When tetragonal scheelite bismuth vanadium tetraoxide is calculated with PBEsol, the theoretical smallest direct gap is 2.075 eV. When LiAgF2 (space group I-42d, no. 122) is calculated with HSE06@PBE, the theoretical smallest direct gap is 3.185 eV.